DFT results

compound	symmetry	case	method	remark	work function Φ [eV]
Sc<sub>3</sub>CAs	Cmcm	(100) surface, 7.1-Å-thick slab	vdW-DF2	-	2.83
ordered In<sub>0.25</sub>Ga<sub>0.75</sub>Se	-	silicon incorporated on the gallium sublattice (Si<sub>Ga</sub>) (site 1 of 3) in a sheet, 5.56% Si-doped	GGA-PBEsol	doubtful	3.88
YFeGe	I4/mmm	(100) surface, 8.0-Å-thick slab	r²SCAN	doubtful	3.69
Mn<sub>3</sub>Fe<sub>2</sub>Co<sub>2</sub>	R-3m	(11-20) surface, 4.8-Å-thick slab	HSE06	doubtful	4.48
zirconium trisulfide (ZrS<sub>3</sub>)	-	chlorine incorporated on the sulfur sublattice (Cl<sub>S</sub>) (3-fold site) in a sheet, 8.33% Cl-doped	GGA-PBEsol	doubtful	5.68
ZrCuGa	F-43m	(110) surface, 12.5-Å-thick slab	r²SCAN+rVV10	-	4.03
MgZr<sub>2</sub>Pt	P4mm	(110) surface, 9.4-Å-thick slab	r²SCAN	-	3.83
TaNbSn	I4mm	(100) surface, 3.5-Å-thick slab	LDA	doubtful	4.18
Sc<sub>2</sub>Pd<sub>2</sub>Sn	P4/mbm	(100) surface, 7.5-Å-thick slab	r²SCAN+SOC	-	3.57
Hf<sub>2</sub>B<sub>3</sub>	Cmcm	(100) surface, 6.9-Å-thick slab	HSE06	-	4.60
Y<sub>2</sub>CuSe	Cmcm	(100) surface, 7.7-Å-thick slab	HSE06	-	2.83
Ba<sub>4</sub>PdCuZn<sub>2</sub>	P-6m2	(11-20) surface, 4.5-Å-thick slab	r²SCAN	-	2.36
AlBiO<sub>4</sub>	Cmmm	(100) surface, 13.0-Å-thick slab	r²SCAN	-	7.35
Ta<sub>3</sub>Au<sub>2</sub>	I4/mmm	(001) surface, 7.6-Å-thick slab	GGA-PBEsol	-	4.89
TiMo3	Fm-3m	(110) surface, 8.8 Å film	GGA-PBEsol	-	4.53
Ba<sub>2</sub>Pt<sub>3</sub>	-	slab cut parallel to the (110) plane, thickness ~7 Å, Ag replacing the outermost Pt atoms	rev-vdW-DF2	-	3.09
Nb<sub>2</sub>WTiC<sub>4</sub>	R3m	(11-20) surface, 7.7-Å-thick slab	r²SCAN	-	3.89
Mg<sub>6</sub>IrPd<sub>2</sub>	P-3m1	(0001) surface, 8.5-Å-thick slab	HSE06	doubtful	3.02
Ca<sub>2</sub>RuSi<sub>2</sub>	C2/m	(010) surface, 4.3-Å-thick slab	HSE06	-	2.32
Hf4Se	-	(100) film, about 8 Å thick, with Zr for the outermost Hf	HSE12s	doubtful: this k-mesh is coarse for a metal	3.15
LuSn<sub>2</sub>	-	slab cut parallel to the (001) plane, thickness ~8 Å, Y replacing the outermost Lu atoms	GGA-PBEsol	-	3.82
VPd2	-	(100) film, about 12 Å thick, with Pt for the outermost Pd	r²SCAN	-	4.83
TaRh<sub>5</sub>Ga<sub>4</sub>	P4/mmm	(110) surface, 8.3-Å-thick slab	HSE06	-	4.69
K<sub>2</sub>AlF<sub>6</sub>	-	slab cut parallel to the (10-10) plane, thickness ≈ 10 Å, indices referred to the ordered cell, Rb substituted for the outermost K	GGA-PBEsol	-	6.96